Simulation summary

| compound | symmetry | case | functional | remark | result |
|---|---|---|---|---|---|
| cyclo[CH2CHCHCH2CHCHCHCH]* → cyclo[CH2CHCHCHCHCHCHCH]* + H* on Rh(100) | - | - | r2SCAN+rVV10//rev-vdW-DF2 | not checked against measurements | surface reaction energy ΔE, each adsorbate in its own cell -0.57 eV |
| elementary step CH3CH(CH3)OH* → CH3CH(CH3)O* + H* on C6H6-covered Mo(110) with 1.7 preadsorbed C6H6 per nm² | - | slab area 1.75 × 10⁻¹⁴ cm² per cell | harmonic transition-state theory on RPBE//rev-vdW-DF2 | may be too fast, as any rise to the separated fragments isn't counted; the reactant is unbound in this method, so this means little | lg(k_fwd/s⁻¹) at 200 °C 11.2; lg(k_fwd/s⁻¹) at 300 °C 11.5; lg(k_fwd/s⁻¹) at 400 °C 11.8 |
| reactant complex of the gas-phase abstraction Rh(EtCp)(CO)2 + OH → Rh(cyclo[C(CHCH3)CHCHCHCH])(CO)2 + H2O | - | doublet spin state | ωB97M-V//ωB97X-D3(BJ) | not checked against measurements | ΔH_298 with respect to the isolated reactants -74.6 kJ/mol |
| individual Ir adatom at the Re(0001) B-step with triangular microfacets | - | - | transition-state theory on PBEsol with r2SCAN+rVV10's prefactor | the same calculation in r2SCAN+rVV10 missed its lab check on barriers | on-terrace surface-diffusion hopping rate per path at 25 °C 34 s⁻¹; on-terrace surface-diffusion hopping rate per path at 100 °C 5300 s⁻¹; on-terrace surface-diffusion hopping rate per path at 250 °C 1.7e+06 s⁻¹; on-terrace surface-diffusion hopping rate per path at 400 °C 4e+07 s⁻¹ |
| HfN | Fm-3m, No. 225 | freestanding (111) thin film (t = 0.39 nm), 3 atomic layers, symmetric Hf termination | RPBE on rescaled r2SCAN geometries | - | density of states at the Fermi level 0.636 states/(eV atom) |
| alpha-quartz SiO2 | P3_221, No. 154 | (Sn_{Si} + S_{O}) complex, charge +1, spin 1/2, about C1 symmetry, nucleus: O with 2 Si at 1.62 to 1.63 Å, 3.02 Å from the atom with the most spin | HSE06 | - | ¹⁷O principal hyperfine coupling constant (smallest in magnitude) -10.3 MHz; ¹⁷O principal hyperfine coupling constant (middle by magnitude) -10.4 MHz; ¹⁷O A-tensor eigenvalue of largest magnitude -26.0 MHz; A_iso^core(¹⁷O) 3.95 MHz |
| polar orthorhombic (Pca21) ZrO2 with Sc on 12.5% of the cation sites and W on 6.25% of the cation sites | - | σ = 0, Zr26Sc4W2O64 SQS (one configuration), homogeneous P reversal through Pbcm, O anions traversing the metal planes | LDA | not checked against measurements | barrier height for polarization switching 138.3 meV per formula unit; energy of the switched state referenced to the as-built state, dopants staying on the same sites -1.4 meV per formula unit; half of the polarisation reversal 2P_s along the c-axis 69.2 μC/cm² |
| InGaZnO4 (amorphous, quench rate = 3 K/ps) | - | Ga atom (bonded to 4 O; 2.87 Å from the defect) at interstitial H (charge -1; as a hydroxyl; nearest metals Zn at 2.5 Å, In at 2.6 Å, In at 2.7 Å, In at 2.7 Å and In at 2.7 Å) | r2SCAN | not checked against measurements; a learned potential made the glass; metals trap two of the electrons, and in HSE06 such forms are almost never as stable as charge +1; includes a lasting rearrangement of the glass; without the cell's charged background, about 0.2 eV higher per unit of positive charge; with the core hole its sign may differ | ΔEB(Ga 1s, initial state) with respect to the pristine-film Ga average 0.03 eV; initial-state Ga 1s core-level shift (CLS) from the same atom's binding energy in the pristine structure 0.14 eV |
| clean Cr2O3(01-12) slab | - | reaction Cr* + NbCl5(g) → [1 Nb in Cr's place, with 2 Cl adsorbed]* + CrCl3(g) at a top Cr atom (originally bonded to 5 O), periodic surface cell, 1.32 nm² in area | ωB97M-V//r2SCAN+rVV10 | not checked against measurements | reaction energy of the conversion -1.62 eV |
| clean Co(0001) surface | - | surface Co atom (bonded to H and 9 Co, and to C of the adsorbate; level with the adsorbate-free surface's top heavy atom; one of 2 alike) beside intact adsorbed MgCp2, at a coverage of 1.19/nm² | PBEsol ΔSCF on r2SCAN+rVV10 geometries | its lab check passed, but had no case like this; partly dissociated, with a bond stretched by over 18%; at best metastable, as a reacted form is lower; about the mean of a spin-split line | cobalt 2p3/2 core-electron binding energy shift (ΔCEBE) from the same level in the substrate -0.18 eV |
| H at an interstitial site in amorphous In-Hf-Zn oxide (In:Hf:Zn = 3:1:2 at. ratio) | - | N = 145 atoms, sample 1 | HSE06 (relaxed in HSE06) | a learned potential made the glass; the activation energy is too high, to judge by measurements on In-Ga-Zn oxides | minimax barrier for long-range diffusion starting at the lowest-energy site, charge state +1 1.14 eV |
| HfZrO4 | Pc | N on O's site next to Sc on Hf's site, polar orthorhombic phase, Hf and Zr in alternate (001) planes, charge +3, spin 1/2, on the O site with 2 Hf and 1 Zr at a mean 2.11 Å, about C1 symmetry | HSE06 | - | net spin magnetization summed over all Hf sites 0.00 electrons; net spin magnetization summed over all N sites 0.57 electrons; net spin magnetization summed over all O sites 0.40 electrons; net spin magnetization summed over all Sc sites 0.01 electrons; net spin magnetization summed over all Zr sites 0.01 electrons |
| gas-phase dissociative electron attachment e⁻ + MgCpCl → MgCl + Cp⁻ | - | - | ωB97M-V//ωB97X-D3(BJ) | not checked against measurements | thermochemical threshold at 0 K 1.85 eV |
| single quintuple layer of In2SSe2 in the α-In2Se3 type with Se-In-S-In-Se atomic sheets from the bottom | - | polar starting point (bottom metal in tetrahedra, top metal in octahedra), relaxed | LDA | not checked against measurements | lattice parameter 3.944 Å; geometric thickness (between the outermost planes of atomic centers) 6.51 Å; central-anion displacement above the metal mid-height 0.415 Å; out-of-plane 2D polarization (positive upward) -12.53 pC/m; change in electrostatic potential from the vacuum below to the vacuum above -1.415 V |
| TaAs | I4_1md, No. 109 | freestanding (001) thin film (t = 0.59 nm), asymmetric slab of 4 atomic layers, ordered O adlayer (8.4 atoms/nm²) on the Ta-terminated top surface, 300 K, transport along the higher-conductivity in-plane <100> direction | PBEsol on rescaled r2SCAN geometries | not checked against measurements | ballistic conductance per unit width for a Fermi level shift of -0.2 eV 3.95 G₀/nm; ballistic conductance per unit width for a Fermi level shift of -0.1 eV 4.15 G₀/nm; ballistic conductance per unit width for a Fermi level shift of +0.1 eV 4.39 G₀/nm; ballistic conductance per unit width for a Fermi level shift of +0.2 eV 4.35 G₀/nm |
| clean Cu(111) surface | - | one impact of a neutral 5 eV O atom, incidence ⊥ surface, two top-layer Cu atoms 0.71 and 1.90 Å off the incident axis, slab T = 0 K, depth from the top host atom (+ below, − above) | r2SCAN molecular dynamics | one trajectory, not a mean | instantaneous separation r between the projectile and its nearest neighbour at 1.2 fs 2.90 Å; instantaneous separation r between the projectile and its nearest neighbour at 9 fs 2.28 Å; instantaneous separation r between the projectile and its nearest neighbour at 15.8 fs 1.67 Å; instantaneous separation r between the projectile and its nearest neighbour at 22.2 fs 1.32 Å; instantaneous separation r between the projectile and its nearest neighbour at 24.7 fs 1.44 Å; instantaneous separation r between the projectile and its nearest neighbour at 32.5 fs 1.66 Å |
| aqueous cleavage of the Ga-O bond of Ga(OH)2(H2O)-OIn(OH)2(H2O) (a cluster model of an oxide of In, Ga, Zn or Sn, such as IGZO or ITO) by HF with H3O⁺ | - | reactants plus 3 explicit H2O, preformed etchant complex conc. 1 M, incoming group attaches to the metal first | ωB97M-V/C-PCM//B3LYP-D4 | this method missed its lab check; includes the metal's uptake of water; the metal may hold too few waters; forms with a further bridge, which can be much lower, were left out | Gibbs free energy of the reactant complex relative to the separated reactants at 25 °C -129.9 kJ/mol; activation free energy from the separated reactants to the first transition state (Ga–F bond formation) at 25 °C -100.6 kJ/mol; relative free energy of the pre-cleavage intermediate carrying a new non-aqua ligand on the metal (25 °C, sum of isolated reactants set to zero) -138.7 kJ/mol; G(TS2) − G(separated reactants) for the Ga–O bond-breaking step at 25 °C -101.2 kJ/mol; ΔG of the product complex vs. separated reactants (25 °C) -130.4 kJ/mol |
| 2×1-reconstructed Si(100) slab with both atoms of every dimer singly H-terminated | - | surface Si atom (bonded to 3 Si, and to Cu of the adsorbate; 0.1 Å below the adsorbate-free surface's top heavy atom) beside the adsorbed product of the step Si-H* + Cu(dmap)2 → Si-Cu(dmap)* + Hdmap (dmap = 1-dimethylamino-2-propoxo), at a coverage of 0.85/nm² | PBEsol ΔSCF on r2SCAN+rVV10 geometries | its lab check passed, but had no case like this; the product may have lower forms | Si 2p3/2 BE (vs. E_vac of the adsorbate-free surface, one-point calibration to experiment) 103.81 eV; silicon 2p3/2 core-electron binding energy shift (ΔCEBE) from the same level in the substrate -0.19 eV |
| amorphous multicomponent oxide with In, Ga and Zn cations in a mole ratio of 1:1:2 | - | O atom (bonded to 1 In, 1 Ga and 1 Zn at 1.82 to 2.02 Å), pristine structure from quench run 7 | LAK on r2SCAN geometries | such values missed their lab check; a learned potential made the glass | ¹⁷O C_Q 5.02 MHz |
| B3 AlAs | - | (Be_{Al} + Be_{Al}) complex, charge-state-specific ground-state geometry | HSE06 | not checked against measurements | formation energy change ΔE_form at the VBM for defect charge -1 and a -1.5% hydrostatic change in cell volume -153 meV; formation energy change ΔE_form at the VBM for defect charge -1 and a +1.5% hydrostatic change in cell volume 135 meV; formation energy shift for q = -1 at EF = EV under -2% in-plane biaxial strain on (001), energetically preferred orientation -367 meV; E_form(ε = -1%) − E_form(ε = 0), uniaxial σ ∥ [110], q = -1, EF = EV, lowest-energy orientation -154 meV; E_form(ε = +1%) − E_form(ε = 0), uniaxial σ ∥ [110], q = -1, EF = EV, lowest-energy orientation 3 meV |
| surface-bound COOH on aluminum-terminated Ni2Al3(10-11) | - | - | RPBE//rev-vdW-DF2 | the same calculation in rev-vdW-DF2 missed its lab check | E_f [H2O(g)/CH4(g)/H2(g) reference] 1.15 eV |
| Nb4N3 | I4/mmm, No. 139 | F_{i} center, alternative low-energy configuration, F coordinated to 6 Nb and 5 N, 1.90 Å from the closest Nb site of the defect-free lattice | r2SCAN | - | d_min(F-Nb) 2.21 Å; d_min(F-N) 2.66 Å |
| InSb (F-43m) at a substitutional Y doping level of 4.5×10²⁰ cm⁻³ (In-site dopant fraction x = 3.12%) | - | neutral dopants in a periodic supercell, lattice constants fixed at the undoped r2SCAN+rVV10 values, without SOC | LAK on r2SCAN geometries | the same calculation in HSE06 missed its lab check | calculated change in Eg with doping (host-like valence edge to host-like conduction edge) 0.139 eV |
| gaseous [LiI]2 | - | name: lithium iodide dimer | G0W0@ωB97X-D3(BJ)//ωB97X-D3(BJ) | - | BE of occupied level 1 (levels counted from the highest, degeneracies grouped) 9.3 eV |